{"compound": "amorphous SiO2 with a surface OH density of 4.1 nm⁻²", "system": "C atom (in C3H8HfN; bonded to 2 H, N and C) of the adsorbed product of the step O-H* + (O)2Hf(NEtMe)2* → (O)3Hf(NEtMe)* + HNEtMe (earlier: Hf(NEtMe)4 binds at O-H and loses NEtMe as HNEtMe, then the grafted group loses NEtMe as HNEtMe to another O-H), coverage 0.69 per nm²", "method": "PBEsol ΔSCF on r2SCAN+rVV10 geometries", "remark": "its lab check passed, but had no case like this; one small patch, and a learned potential made the glass; the surface is metastable, as it has a lower form; the product may have lower forms", "C 1s binding energy (referenced to the vacuum level of the adsorbate-free surface, calibrated to one measured line) [eV]": 291.35}
{"compound": "pristine rhodium (111) substrate", "system": "C atom (in CH3Ga; bonded to 3 H and Ga) of reacted GaMe3 (split into CH3Ga (on Rh) and 2 × CH3 (on Rh)), coverage 1.01 per nm²", "method": "RPBE ΔSCF on r2SCAN+rVV10 geometries", "remark": "its lab check passed, but had no case like this; other products may be lower", "BE(C 1s) relative to the Fermi edge with single-line experimental calibration [eV]": 283.85}
{"compound": "bare m-HfO2(001) surface", "system": "C atom (in CH3O; bonded to 3 H and O) of reacted MeOH (split into CH3O (on Hf) and H (on O)), coverage 0.95 per nm²", "method": "PBEsol ΔSCF on r2SCAN+rVV10 geometries", "remark": "its lab check passed, but had no case like this; the surface is metastable, as it has a lower form; other products may be lower", "C 1s binding energy (referenced to the vacuum level of the adsorbate-free surface, calibrated to one measured line) [eV]": 291.72}
{"compound": "Si(100)-(2×1):H with H–Si–Si–H dimers", "system": "C atom (in C10H24MoN3; bonded to N and 3 C; one of 2 alike) of the adsorbed product of the step Si-H* + Mo(NtBu)2(NMe2)2 → Si-Mo(NtBu)2(NMe2)* + HNMe2, coverage 0.85 per nm²", "method": "PBEsol ΔSCF on r2SCAN+rVV10 geometries", "remark": "its lab check passed, but had no case like this; the product may have lower forms", "C 1s binding energy (referenced to the vacuum level of the adsorbate-free surface, calibrated to one measured line) [eV]": 290.82}
{"compound": "gaseous difluoromethane (CH2F2)", "system": "C atom (bonded to 2 H and 2 F), isolated molecule", "method": "RPBE ΔSCF on r2SCAN+rVV10 geometries", "vacuum-referenced C 1s core-level binding energy calibrated against one experimental peak [eV]": 296.12, "C 1s binding energy shift relative to C bonded to 4 H in gas-phase CH4 [eV]": 5.28}
{"compound": "Ru(0001) with a quarter monolayer of atomic oxygen adsorbed at hcp hollows in a (2×2) arrangement", "system": "C atom (bonded to 3 H and C) of intact adsorbed BuNH2, coverage 0.99 per nm²", "method": "PBEsol ΔSCF on r2SCAN+rVV10 geometries", "remark": "its lab check passed, but had no case like this; the hole is probably overscreened in this small cell", "BE(C 1s) relative to the Fermi edge with single-line experimental calibration [eV]": 284.55}
{"compound": "gaseous bis(1-dimethylamino-2-methyl-2-propoxo)germanium (Ge(dmamp)2)", "system": "C atom (bonded to 2 H, N and C; C-N 1.46 Å, C-C 1.54 Å), isolated molecule", "method": "PBEsol ΔSCF on r2SCAN+rVV10 geometries", "vacuum-referenced C 1s core-level binding energy calibrated against one experimental peak [eV]": 290.73, "C 1s binding energy shift relative to C bonded to 4 H in gas-phase CH4 [eV]": -0.11}
{"compound": "bare Ir(111)", "system": "C atom (in CH3N; bonded to 3 H and N) of the adsorbed product of the step NMe2* → NMe* + CH3* (earlier: NMe2 is adsorbed alone), coverage 0.98 per nm²", "method": "r2SCAN ΔSCF on r2SCAN+rVV10 geometries", "remark": "its lab check passed, but had no case like this; the product may have lower forms", "BE(C 1s) relative to the Fermi edge with single-line experimental calibration [eV]": 284.98}
{"compound": "hydroxylated α-Al2O3(0001) slab carrying 15.3 bridging OH groups per square nanometer of surface", "system": "C atom (in C6H6N; bonded to H and 2 C; one of 5 alike) of the adsorbed product of the step OH* + aniline → NHPh* + H2O, coverage 0.73 per nm²", "method": "PBEsol ΔSCF on r2SCAN+rVV10 geometries", "remark": "the product may have lower forms", "C 1s binding energy (referenced to the vacuum level of the adsorbate-free surface, calibrated to one measured line) [eV]": 288.40}
{"compound": "clean (010)-oriented NiSi surface (Pnma convention, b shorter than a and c)", "system": "C atom (bonded to O and Co, and to Ni of the surface) of intact adsorbed Co(CO)3(NO), coverage 0.89 per nm²", "method": "PBEsol ΔSCF on r2SCAN+rVV10 geometries", "remark": "its lab check passed, but had no case like this; the thin slab distorts; the surface is metastable, as it has a lower form; partly dissociated, with a bond stretched by over 18%; a bond of the surface opens", "BE(C 1s) relative to the Fermi edge with single-line experimental calibration [eV]": 286.03}
{"compound": "gaseous tris(isopropylcyclopentadienyl)lanthanum (La(iPrCp)3)", "system": "C atom (bonded to H and 3 C; one of 3 alike), isolated molecule", "method": "r2SCAN ΔSCF on r2SCAN+rVV10 geometries", "remark": "its lab check passed, but lacked some of these elements", "vacuum-referenced C 1s core-level binding energy calibrated against one experimental peak [eV]": 290.58, "C 1s binding energy shift relative to C bonded to 4 H in gas-phase CH4 [eV]": -0.26, "initial-state component of the C 1s binding energy shift with respect to C coordinated by 4 H atoms in gaseous CH4 [eV]": 1.04, "C 1s BE shift due to final-state effects, referenced to C with 4 bonded H neighbors in CH4 vapor [eV]": -1.30}
{"compound": "pristine C54 TiSi2(001)", "system": "C atom (in C8H24N4Ta; bonded to 3 H and N, and to Ti of the surface) of reacted Ta(NMe2)5 (split into C8H24N4Ta (on Si and Ti) and C2H6N (on Ti)), coverage 0.64 per nm²", "method": "RPBE ΔSCF on r2SCAN+rVV10 geometries", "remark": "its lab check passed, but had no case like this; the thin slab distorts; the surface is metastable, as it has a lower form; other products may be lower", "BE(C 1s) relative to the Fermi edge with single-line experimental calibration [eV]": 285.88}
{"compound": "Mo(110) surface with a 1/2 ML (2×1) oxygen overlayer in threefold sites", "system": "C atom (bonded to H and 2 C, and to Mo of the surface) of intact adsorbed (benzene)(1,3-cyclohexadiene)ruthenium, coverage 0.89 per nm²", "method": "PBEsol ΔSCF on r2SCAN+rVV10 geometries", "remark": "its lab check passed, but had no case like this; partly dissociated, with a bond stretched by over 18%; at best metastable, as a reacted form is lower", "BE(C 1s) relative to the Fermi edge with single-line experimental calibration [eV]": 284.08}
{"compound": "β-Si3N4 (0001) with surface densities of 6.0 nm⁻² for NH2 and 6.0 nm⁻² for NH", "system": "C atom (bonded to 2 H, C and Al; one of 3 alike) of intact adsorbed AlEt3, coverage 0.67 per nm²", "method": "r2SCAN ΔSCF on r2SCAN+rVV10 geometries", "remark": "its lab check passed, but had no case like this", "C 1s binding energy (referenced to the vacuum level of the adsorbate-free surface, calibrated to one measured line) [eV]": 286.98}
{"compound": "bare (111) surface of cubic bixbyite In2O3", "system": "C atom (in C2H3O2; bonded to 2 O and C) of reacted acetic acid (split into C2H3O2 (on In) and H (on O)), coverage 0.56 per nm²", "method": "r2SCAN ΔSCF on r2SCAN+rVV10 geometries", "remark": "other products may be lower; less sure, as electrons probably drifted into a level that the hole pulls down", "C 1s binding energy (referenced to the vacuum level of the adsorbate-free surface, calibrated to one measured line) [eV]": 293.91}
{"compound": "pristine copper (111) substrate", "system": "C atom (bonded to H and 2 O) of intact adsorbed HCOOH, coverage 1.14 per nm²", "method": "r2SCAN ΔSCF on r2SCAN+rVV10 geometries", "BE(C 1s) relative to the Fermi edge with single-line experimental calibration [eV]": 287.68}
{"compound": "clean (110)-oriented RuAl surface", "system": "C atom (bonded to 3 H and C, and to Ru of the surface) of intact adsorbed acetylacetone (enol), coverage 1.00 per nm²", "method": "PBEsol ΔSCF on r2SCAN+rVV10 geometries", "remark": "its lab check passed, but had no case like this", "BE(C 1s) relative to the Fermi edge with single-line experimental calibration [eV]": 285.03}
{"compound": "gaseous isopropoxodimethylaluminium dimer ([AlMe2(OiPr)]2)", "system": "C atom (bonded to H, O and 2 C; one of 2 alike), isolated molecule", "method": "r2SCAN ΔSCF on r2SCAN+rVV10 geometries", "remark": "its lab check passed, but lacked some of these elements", "vacuum-referenced C 1s core-level binding energy calibrated against one experimental peak [eV]": 292.42, "C 1s binding energy shift relative to C bonded to 4 H in gas-phase CH4 [eV]": 1.58, "initial-state component of the C 1s binding energy shift with respect to C coordinated by 4 H atoms in gaseous CH4 [eV]": 2.56, "C 1s BE shift due to final-state effects, referenced to C with 4 bonded H neighbors in CH4 vapor [eV]": -0.98}
{"compound": "clean (10-10)-oriented AlN surface", "system": "C atom (in C4H13N2Si; bonded to 3 H and N; one of 4 alike) of reacted SiH(NMe2)3 (split into C4H13N2Si (on Al and N) and C2H6N (on Al)), coverage 1.08 per nm²", "method": "HSE06 ΔSCF on r2SCAN+rVV10 geometries", "remark": "its lab check passed, but had no case like this; other products may be lower", "C 1s binding energy (referenced to the vacuum level of the adsorbate-free surface, calibrated to one measured line) [eV]": 290.90}
{"compound": "clean c-TaN(100) with a distorted structure", "system": "C atom (bonded to H, O and 2 C) of intact adsorbed iPrOH, coverage 0.65 per nm²", "method": "RPBE ΔSCF on r2SCAN+rVV10 geometries", "remark": "its lab check passed, but had no case like this; the thin slab distorts; the surface is metastable, as it has a lower form; the slab is probably too thin, so it may be 0.4 eV off; the hole is probably overscreened in this small cell", "BE(C 1s) relative to the Fermi edge with single-line experimental calibration [eV]": 287.69}
{"compound": "clean (100)-oriented TiN surface", "system": "C atom (in C5H2F5O2; bonded to 3 F and C) of reacted hexafluoroacetylacetone (enol) (split into C5H2F5O2 (on Ti) and F (on Ti)), coverage 0.86 per nm²", "method": "RPBE ΔSCF on r2SCAN+rVV10 geometries", "remark": "its lab check passed, but had no case like this; other products may be lower", "BE(C 1s) relative to the Fermi edge with single-line experimental calibration [eV]": 291.87}
{"compound": "gaseous ethyldimethylamine (NEtMe2)", "system": "C atom (bonded to 2 H, N and C), isolated molecule", "method": "RPBE ΔSCF on r2SCAN+rVV10 geometries", "vacuum-referenced C 1s core-level binding energy calibrated against one experimental peak [eV]": 291.16, "C 1s binding energy shift relative to C bonded to 4 H in gas-phase CH4 [eV]": 0.32}
{"compound": "bare β-Ga2O3 (010) surface", "system": "C atom (in C3H9Si; bonded to 3 H and Si; one of 3 alike) of the adsorbed product of the step SiMe3(NMe2) → SiMe3* + NMe2*, coverage 0.73 per nm²", "method": "PBEsol ΔSCF on r2SCAN+rVV10 geometries", "remark": "its lab check passed, but had no case like this; the surface is metastable, as it has a lower form; the product may have lower forms", "C 1s binding energy (referenced to the vacuum level of the adsorbate-free surface, calibrated to one measured line) [eV]": 289.92}
{"compound": "gaseous hexafluoroacetylacetone (enol) (Hhfac)", "system": "C atom (bonded to O and 2 C; C-O 1.31 Å, C-C 1.36 to 1.52 Å), isolated molecule", "method": "r2SCAN ΔSCF on r2SCAN+rVV10 geometries", "vacuum-referenced C 1s core-level binding energy calibrated against one experimental peak [eV]": 294.33, "C 1s binding energy shift relative to C bonded to 4 H in gas-phase CH4 [eV]": 3.49, "initial-state component of the C 1s binding energy shift with respect to C coordinated by 4 H atoms in gaseous CH4 [eV]": 4.65, "C 1s BE shift due to final-state effects, referenced to C with 4 bonded H neighbors in CH4 vapor [eV]": -1.16}